{"formula": "Cd3Zn2S4Se", "sg": "Cm", "case": "neutral S vacancy (site 2 of 4), 30-atom cell", "xc": "HSE06@PBE", "theoretical largest spacing between adjacent energy levels near the Fermi level [eV]": 1.629, "theoretical E_gap (HOMO-LUMO) [eV]": 1.629}